Computed values

Compound	Case	Theory	Remark	O 1s binding energy shift in the initial-state approximation, relative to the O mean in the pristine film [eV]	Initial-state contribution to the O 1s binding energy shift, referenced to the same atom with no defect present [eV]
a-InGaZnO4 (cooling rate 270 K/ps)	O atom (bonded to 2 In, 1 Ga and 1 Zn; 2.45 Å from the defect) at an O vacancy holding one H (charge -1; as H on metal; the missing O was bonded to 1 In and 2 Ga; nearest metals Ga at 1.7 Å, Ga at 1.8 Å, In at 2.5 Å, Ga at 3.4 Å and Zn at 3.4 Å)	r²SCAN	not checked against measurements; a learned potential made the glass; metals trap two of the electrons, and in HSE06 such forms are almost never as stable as charge +1; includes a lasting rearrangement of the glass; without the cell's charged background, about 0.2 eV higher per unit of positive charge; with the core hole its sign may differ	0.54	0.40
amorphous In-Zn oxide (In:Zn = 1:1)	O atom (bonded to 3 In and 1 Zn; 3.96 Å from the defect) at interstitial H (charge +1; as a hydroxyl; nearest metals Zn at 2.4 Å, Zn at 2.6 Å, In at 2.6 Å, In at 2.8 Å and In at 3.0 Å)	r²SCAN	not checked against measurements; a learned potential made the glass; without the cell's charged background, about 0.2 eV higher per unit of positive charge; with the core hole its sign may differ	0.28	0.04